DFT results

We ran r2SCAN ΔSCF on a Ga atom (with a share of the trapped electrons; neighbours O at 1.90, 1.91 and 1.91 Å; nearest metal Ga at 2.54 Å; 1.88 Å from the defect) at an O vacancy (charge 0; the missing O was bonded to 3 Ga; nearest metals Ga at 1.5 Å, Ga at 1.9 Å, Ga at 2.1 Å, Zn at 3.2 Å and Zn at 3.6 Å) in amorphous Ga-Zn oxide (Ga:Zn = 1:1) (remark: not checked against measurements; a learned potential made the glass; includes a lasting rearrangement of the glass) and found that its ΔE_B(Ga 2p) with respect to the pristine-film Ga average is -0.49 eV.

We ran HSE06 ΔSCF on r2SCAN geometries on a Ga atom (with a share of the trapped electrons; neighbours O at 1.86, 1.90 and 1.98 Å; nearest metal Ga at 2.37 Å; 1.72 Å from the defect) at an O vacancy holding one H (charge -1; as H on metal; the missing O was bonded to 3 Ga; nearest metals Ga at 1.7 Å, Ga at 1.7 Å, Ga at 1.7 Å, Ga at 3.5 Å and Ga at 3.7 Å) in amorphous In-Ga-Zn oxide (In:Ga:Zn = 1:4:1) (remark: not checked against measurements; a learned potential made the glass; metals trap two of the electrons, and in HSE06 such forms are almost never as stable as charge +1; without the cell's charged background, about 0.2 eV higher per unit of positive charge) and found that its ΔE_B(Ga 2p) with respect to the pristine-film Ga average is -0.88 eV.

When a Ga atom (with a share of the trapped electrons; neighbours O at 1.82, 1.88 and 1.90 Å; nearest metal In at 2.58 Å; 1.65 Å from the defect) at an O vacancy with one H 3.6 Å away (charge -1; as H on metal; the missing O was bonded to 1 In and 2 Ga; the metals nearest to the vacant site are In at 1.5 Å, Ga at 1.7 Å, In at 2.5 Å, Ga at 3.0 Å and Ga at 3.3 Å) in amorphous In-Ga-O with In:Ga = 1:2 is calculated with LAK ΔSCF on r2SCAN geometries (remark: not checked against measurements; a learned potential made the glass; metals trap two of the electrons, and in HSE06 such forms are almost never as stable as charge +1; without the cell's charged background, about 0.2 eV higher per unit of positive charge), the ΔE_B(Ga 2p) with respect to the pristine-film Ga average is -0.96 eV.

We ran r2SCAN ΔSCF on HSE06 geometries on a Ga atom (bonded to 5 O at 1.87 to 2.04 Å; bonded to the added O; 3.0 Å into the amorphous InGaZnO4 from the interface) at interstitial O (charge -2; 1.8 Å into the amorphous InGaZnO4 from the interface) in a stack of amorphous SiO2 on amorphous InGaZnO4 (remark: atoms' shifts narrowly missed their lab check; one small model of the interface; includes a wider rearrangement of the stack) and found that its core-level shift (CLS) of Ga 2p from its mean binding energy inside the pristine (defect-free) amorphous InGaZnO4 is -0.99 eV.